hydroxylated α-Al2O3(0001), with 15.3 bridging OH per nm², C atom (in C10H14IrO4; bonded to H and 2 C; C-C 1.39 to 1.42 Å) of the adsorbed product of the step O-H* + Ir(acac)3 → O-Ir(acac)2* + Hacac, coverage 0.73 per nm² | PBEsol ΔSCF on r²SCAN+rVV10 geometries (remark: its lab check passed, but had no case like this; the product may have lower forms) | C 1s XPS binding energy referred to the vacuum level of the surface before adsorption and calibrated to a single measured peak 288.03 eV
V_O in a TiN(001)-electrode stack of amorphous HfO2, 2.0 Å from the electrode's outer plane at interface 1, at a site bonded to 2 Hf + 1 Ti, 8.6×10¹³ per cm² | r2SCAN (remark: one site in one model) | number of electrons donated to the metal gate by the defect, Bader partitioning 0.57 | smallest hafnium–titanium distance spanning the vacancy 2.94 angstrom
[In(C3H3O4)(H2O)5]²⁺ = [In(C3H2O4)(H2O)4]⁺ + H2O + H⁺ (aqueous), ligand, in any protonation state: malonate | ωB97M-V/SMD//B3LYP-D4 with no outer waters and a literature proton hydration energy (remark: this method missed its lab check; the method's mean absolute error on like measurements is 4.1 log units) | −log₁₀ K_a (T = 25 °C) -2.3 | standard reaction Gibbs energy at 25 °C -13.4 kJ/mol
the reaction Al(CH3)2Cl* → Al(CH3)2* + Cl* on Mo(110) | RPBE//rev-vdW-DF2 (remark: this method puts whole depositions too far uphill) | reaction energy with each species adsorbed separately -0.52 eV
Ru-doped Σ3 (112)[1-10] symmetric tilt grain boundary of fcc Cu, substituting for Cu 2.5 Å from the boundary plane, one solute atom per 0.63 nm² | r2SCAN (remark: this method missed its lab check) | solute segregation energy, referenced to a substitutional site in bulk Cu (negative values favour segregation) 0.09 eV
the gas-phase dissociative ionization e⁻ + IrS → Ir + S⁺ + 2 e⁻ | r²SCAN-D4//ωB97X-D3(BJ) (remark: not checked against measurements; includes a large, rough spin-orbit shift) | thermodynamic threshold energy at 0 K 14.99 eV
a-Si3N4 with 4.3 NH2/nm² and 4.3 NH/nm², reaction N-H* + Ge2H6 → N-GeH3* + GeH4, 1.16 nm² cell | HSE06-D3(BJ)//r²SCAN+rVV10 (remark: not checked against measurements; its edge-sharing tetrahedra may be unusually reactive; one patch of a glass that a learned potential made; the slab has a lower form) | energy of the adsorbed products relative to the separated reactants -0.37 eV | reaction energy to the fully separated products, referenced to the separated reactants 0.04 eV | by-product desorption energy 0.41 eV
the gas-phase dissociative electron attachment e⁻ + ReO3Br → ReO2Br⁻ + O | PBE0-D3(BJ)//ωB97X-D3(BJ) (remark: not checked against measurements) | thermodynamic threshold energy at 0 K 3.46 eV